First-principles data

BaSi2 (space group P6/mmm) (-3% biaxial strain in the (11-20) plane) was studied in DFT-LDA (remark: doubtful), where its ΔE vs. the undeformed cell equals 13.38 meV atom⁻¹.